L10 NiFe [P4/mmm], +1.12% shear strain between [100] and [001] / r2SCAN / net magnetic moment μ: 1.77 Bohr magnetons per atom [expt.: unstrained Fe0.5Ni0.5 (alloy, Fm-3m): saturation moment per atom = 1.56 μB (single crystal, 300 K, disordered, volume magnetization)]
PbSi4C4Sn [Cm] / PET-MAD-S 1.6 (machine-learned potential) / compression modulus: 136 GPa
ZrCoSi₃ [Cmmm, orthorhombic] / PET-OMat-S (machine-learned potential) / formation enthalpy: -0.63 eV/atom
SbB₃N₂P₂ [P3m1, trigonal] / PBEsol / cell volume per atom: 11.1 Å³/atom
FeNi₅Au₂N₂ [I4/mmm, tetragonal] / PET-OMat-S (machine-learned potential) (remark: without LO-TO splitting) / maximum zone-center phonon frequency (no LO-TO splitting): 549 cm-1
CsCaBiBr₆ [P3̄1c, trigonal] / HSE06 / cell volume per atom: 44.0 Å³/atom
ZrVS₃Se [Pm, monoclinic], -0.75% axial strain in the [010] direction / rVV10 / near-Fermi-level density of states (DOS, window half-width ≈ 0.2 eV): 0.487 states/eV per atom / spin polarization around the Fermi energy: 86.16 % / maximum local spin moment: 1.065 μB / strain energy per atom: 0.378 meV atom⁻¹ / σ_uniaxial (tensile > 0): -0.794 GPa
wurtzite cadmium monosulfide [P6₃mc, hexagonal] / PBEsol / CBM effective mass: 0.12 m_e [expt.: electron mass = 0.21 m_e (hexagonal)]